formula, symmetry, case, functional, remark, result
BiMgO(AsO4), P-1, "(01-1) surface, ending in O over O", DFT (r2SCAN), -, energy of occupied surface states above the valence band maximum 0.51 eV; isotropic surface stress f (tensile positive) 0.2 N/m
MgGeP2O8, No. 12, "(10-1)-oriented surface, outermost layer O, subsurface 3 O", DFT (r2SCAN), -, energy of occupied surface states above the valence band maximum 0.65 eV; onset of empty surface states below the bulk CB edge 0.41 eV; isotropic surface stress f (tensile positive) 1.4 N/m
C10H13O11Pr, No. 2, "(100)-oriented surface, outermost layer H (out of CH2O2), subsurface H (out of 3 H), 2 O, half a layer of O, 2 H (out of 3 H), H, CHO2 (out of CH2O2) and O", r²SCAN+rVV10, 4f levels left out, energy of occupied surface states above the valence band maximum 0.15 eV; isotropic surface stress f (tensile positive) 0.2 N/m
tetragonal lanthanum oxide fluoride, -, "(100)-oriented surface, outermost layer half a layer of LaOF, subsurface LaOF", DFT (r2SCAN), -, energy of occupied surface states above the valence band maximum 0.13 eV; onset of empty surface states below the bulk CB edge 0.48 eV; isotropic surface stress f (tensile positive) 1.0 N/m
NiMgO3, No. 148, "(10-14)-oriented surface, outermost layer O, subsurface 2 O", r²SCAN+U, -, energy of occupied surface states above the valence band maximum 0.83 eV; onset of empty surface states below the bulk CB edge 0.33 eV; isotropic surface stress f (tensile positive) 2.1 N/m
VAg5S4F2, No. 38, "(010)-oriented surface, outermost layer Ag2F, subsurface S", DFT (r2SCAN), -, energy of occupied surface states above the valence band maximum 0.20 eV; isotropic surface stress f (tensile positive) -0.7 N/m
K2VO2F3, Pnma, "(100) surface, ending in half a plane of F over KF", DFT (r2SCAN), -, energy of occupied surface states above the valence band maximum 0.25 eV; onset of empty surface states below the bulk CB edge 0.13 eV; isotropic surface stress f (tensile positive) 0.0 N/m
PdF2-type magnesium difluoride, -, "(110)-oriented surface, outermost layer F, subsurface Mg2F2", DFT (r2SCAN), -, energy of occupied surface states above the valence band maximum 0.83 eV; onset of empty surface states below the bulk CB edge 0.23 eV; isotropic surface stress f (tensile positive) 0.8 N/m
Ba4MgC4N8F2, No. 14, "(001)-oriented surface, outermost layer BaN2, subsurface C", DFT (r2SCAN), -, energy of occupied surface states above the valence band maximum 0.30 eV; onset of empty surface states below the bulk CB edge 0.56 eV; isotropic surface stress f (tensile positive) 0.1 N/m
Al4CON2, No. 121, "(101)-oriented surface, outermost layer half a layer of O, subsurface Al", DFT (r2SCAN), -, energy of occupied surface states above the valence band maximum 0.31 eV; onset of empty surface states below the bulk CB edge 0.91 eV; isotropic surface stress f (tensile positive) -2.3 N/m
BaGeF6, R-3, "(10-10) surface, ending in F over F and F", DFT (r2SCAN), -, energy of occupied surface states above the valence band maximum 0.52 eV; isotropic surface stress f (tensile positive) 0.7 N/m
C2H8Cl2CuN4, No. 15, "(100)-oriented surface, outermost layer CuNCl, subsurface N", r²SCAN+rVV10, -, energy of occupied surface states above the valence band maximum 0.14 eV; onset of empty surface states below the bulk CB edge 0.22 eV; isotropic surface stress f (tensile positive) 0.1 N/m
LaP7, No. 14, "(011)-oriented surface, outermost layer P (out of LaP2), subsurface half a layer of P, 2 P, LaP (out of LaP2) and 2 P", DFT (r2SCAN), -, energy of occupied surface states above the valence band maximum 0.28 eV; isotropic surface stress f (tensile positive) 1.4 N/m
ZnYAsO, No. 129, "(101)-oriented surface, outermost layer Y, subsurface ZnO", DFT (r2SCAN), -, energy of occupied surface states above the valence band maximum 0.15 eV; onset of empty surface states below the bulk CB edge 0.11 eV; isotropic surface stress f (tensile positive) 0.6 N/m
VMgCuO4, No. 63, "(111)-oriented surface, outermost layer half a layer of MgO2, subsurface Cu", DFT (r2SCAN), -, energy of occupied surface states above the valence band maximum 0.19 eV; isotropic surface stress f (tensile positive) -1.0 N/m
Ca2NI, No. 194, "(10-10)-oriented surface, outermost layer I (out of Ca2I), subsurface 2 Ca (out of Ca2I) and 2 N", DFT (r2SCAN), -, energy of occupied surface states above the valence band maximum 0.34 eV; isotropic surface stress f (tensile positive) 0.5 N/m